Computed values

orthorhombic PbZrO3, Co_Zr defect / r2SCAN with HSE06 band edges (remark: less sure for a partly filled d or f shell; the host's gap is unsure; this method missed its lab check) / transition level ε(+6/+1) measured from the VBM: 0.48 eV / transition level ε(+6/+1) measured down from the CBM: 3.38 eV / transition level ε(-1/-2) measured from the VBM: 1.62 eV / transition level ε(-1/-2) measured down from the CBM: 2.24 eV / transition level ε(-2/-5) measured from the VBM: 3.55 eV / transition level ε(-2/-5) measured down from the CBM: 0.31 eV
GaAl7N8 [Cm], Pb on Ga's site, an ordered alloy / DD-RSH-CAM (remark: spin-orbit coupling matters here, and is left out; a charge may not be stable; this method missed its lab check) / transition level ε(+1/0) measured from the VBM: 4.12 eV / transition level ε(+1/0) measured down from the CBM: 1.87 eV / transition level ε(0/-1) measured from the VBM: 4.30 eV / transition level ε(0/-1) measured down from the CBM: 1.69 eV
β-Si3N4 [No. 176], Tc_Si defect, net magnetization 1 μB (q = +2), 2 μB (q = +1) / HSE06 / transition level ε(+2/+1) measured from the VBM: 0.24 eV / transition level ε(+2/+1) measured down from the CBM: 5.53 eV
rhombohedral YOF [No. 166], Ba_Y defect / r2SCAN with HSE06 band edges + a polaron self-interaction correction (remark: a charge may not be stable; the host's gap may be too narrow; the carriers probably lie mostly on the host's atoms; this method missed its lab check) / transition level ε(0/-1) measured from the VBM: 1.51 eV / transition level ε(0/-1) measured down from the CBM: 5.12 eV
corundum (Al2O3), Va_O-La_Al pair, spin magnetic moments of 0 and 1 μB in charge states +2 and +1, respectively, metastable in charge state +2 / HISS (remark: this method missed its lab check) / transition level ε(+2/+1) measured from the VBM: 4.53 eV / transition level ε(+2/+1) measured down from the CBM: 4.92 eV
In4AsP3 [No. 215], Te_P defect, atomically ordered alloy / r2SCAN+rVV10 with HSE06 band edges + a hydrogenic model with r2SCAN's band mass (remark: this method missed its lab check) / transition level ε(+1/0) measured from the VBM: 1.14 eV / transition level ε(+1/0) measured down from the CBM: 0.01 eV
Ga3AlP4 (gallium aluminum phosphide) [No. 215], Ba_Al defect, atomically ordered alloy / G₀W₀@r2SCAN + r2SCAN relaxation energies (remark: not converged with the cell's size; not checked against measurements) / transition level ε(+1/0) measured from the VBM: 0.46 eV / transition level ε(0/-1) measured from the VBM: 1.04 eV
luzonite Ga3AlAs4 [No. 215], Li_i defect, atomically ordered alloy / r2SCAN with HSE06 band edges + a hydrogenic model with r2SCAN's band mass (remark: a lower state may be missing) / transition level ε(+1/0) measured from the VBM: 1.66 eV / transition level ε(+1/0) measured down from the CBM: 0.01 eV
diamond cubic Si [Fd-3m], interstitial Si, net spin 0 μB at charge +2 and 1 μB at charge +1 / r2SCAN (remark: one charge is never the lowest (negative U); this method missed its lab check) / transition level ε(+2/+1) measured from the VBM: 0.41 eV / transition level ε(+2/+1) measured down from the CBM: 0.36 eV
4H-SiC [P63mc], As on Si's site next to interstitial H, on the quasi-cubic site of Si, net spin 0 μB at charge +2 and 1 μB at charge +1, in a metastable form at charge +2 / DD-r2SCAN (remark: one charge is never the lowest (negative U); the pair isn't bound at some charges) / transition level ε(+2/+1) measured from the VBM: 1.80 eV / transition level ε(+2/+1) measured down from the CBM: 1.70 eV
single Sc atom inserted into an amorphous SiN:H network with 20 at.% H, mean over the most stable site of each cell / r2SCAN (remark: not checked against measurements; the glass is a bond-switching model; the guest binds to a flaw of the glass in some cells) / transition level ε(+3/+1) measured from the VBM: 0.75 eV / transition level ε(+1/0) measured from the VBM: 3.01 eV
rhombohedral LaAlO3, Sr_La-Hf_Al pair, lowest-energy structure taken separately for each charge / DD-r2SCAN (remark: not checked against measurements) / transition level ε(+1/0) measured from the VBM: 0.53 eV